Computed values

C₅H₁₁NO₂S in C2/c by r2SCAN+rVV10 → hole mass (along b) 1.9 m_e, hole mass (along c) 17 m_e
FeCu₅O₈ in F4̄3m by r2SCAN+U → electrons per atom (filled shells, Cu 3d) 9.1, band centre from the valence band top (filled shells, Cu 3d) -4.31 eV, electrons per atom (filled shells, Fe 3d) 5.7, band centre from the valence band top (filled shells, Fe 3d) -6.07 eV, electrons per atom (filled shells, O 2p) 5.1, band centre from the valence band top (filled shells, O 2p) -3.71 eV
Ir₂RhTi₃ in Cmmm by DFT (r2SCAN) → interband ε2 (3 eV) 23, interband ε2 (5 eV) 13
Pd₂MgBa in Pmmn by DFT (r2SCAN) → absorption of a small sphere in water (400 to 700 nm) 26 μm²/μm³, absorption of a small sphere in water (700 to 1350 nm) 6.6 μm²/μm³
CsNa2BiBr6 in R3 by r2SCAN+rVV10 → electron density of states mass 3.5 m_e, effective density of conduction states at 300 K 1.7e+20 per cm³, distance to the next conduction band 0.11 eV, hole mass 5.0 m_e, hole density of states mass 9.2 m_e, effective density of valence states at 300 K 7e+20 per cm³
AlCuLaCa in F4̄3m by DFT (r2SCAN) → permittivity at 633 nm (ε1) 1.6, permittivity at 633 nm (ε2) 21
SnCrCsS₄ in Pm by r2SCAN+rVV10 → electrons per atom (filled shells, Cs 5p) 6.0, band centre from the valence band top (filled shells, Cs 5p) -8.13 eV, electrons per atom (filled shells, Cr 3d) 4.6, band centre from the valence band top (filled shells, Cr 3d) -1.64 eV, electrons per atom (filled shells, Sn 5s) 1.2, band centre from the valence band top (filled shells, Sn 5s) -7.67 eV
cubic perovskite CaCsBr₃ in Pm3̄m by r2SCAN+rVV10 → gap slope with pressure 126 meV/GPa, calculated gap slope with log volume -3.08 eV, calculated least direct gap slope with log volume -2.93 eV, hydrostatic bulk modulus 24.4 GPa
Au₆YCa₅ in Immm by DFT (r2SCAN) → states at the Fermi level per eV per atom of its element (Ca 3d) 0.51, states at the Fermi level per eV per atom of its element (Y 4d) 1.03, states at the Fermi level per eV per atom of its element (Au 5d) 0.057
PuLiCsCl₅ in C2/c by r2SCAN+U → magnetisation 0.22 T
Au₃Sc₂Ca in P4/mmm by DFT (r2SCAN) → interband ε2 (3 eV) 8.2, interband ε2 (5 eV) 6.7
Ra2CeO4 in Pbam by r2SCAN shifted to the HSE06 gap → onset of direct absorption at 1 per μm 4.17 eV, calculated onset above band gap 0.24 eV, onset of direct absorption at 10 per μm 4.52 eV, direct absorption at 589 nm 0.00 per μm, efficiency of an ideal solar cell 0.5 μm thick by direct absorption 0.0 %